Simulation summary

Compound; System; Theory; Remark; ¹⁷O C_Q [MHz]; EFG asymmetry parameter η
amorphous InGaZnO4 of low density (4.75 g/cm³); O atom (bonded to 2 In, 1 Ga and 1 Zn at 1.89 to 2.30 Å), defect-free, quenched sample 8; r2SCAN; "such values missed their lab check; a learned potential made the glass"; -1.84; 0.27